Calculated properties

HfSiO4 [I41/amd], Si on Hf's site next to interstitial H, charge +1 by r2SCAN (remark: such values missed their lab check, which had only other elements) -> initial-state Hf 4f binding-energy shift from the perfect crystal (one atom 3.3 Å from the defect's centre) 0.15 eV
monoclinic HfO2 [P21/c], F on O's site next to La on Hf's site, charge 0, on the O site with 3 Hf at 2.04 to 2.14 Å by r2SCAN (remark: such values missed their lab check, which had only other elements; the frozen core may make Hf's shifts 10 to 20% too large) -> initial-state Hf 4f binding-energy shift from the perfect crystal (one atom 2.6 Å from the defect's centre) 0.12 eV, initial-state Hf 4f binding-energy shift from the perfect crystal (one atom 2.8 Å from the defect's centre) 0.31 eV, initial-state Hf 4f binding-energy shift from the perfect crystal (one atom 3.7 Å from the defect's centre) -0.17 eV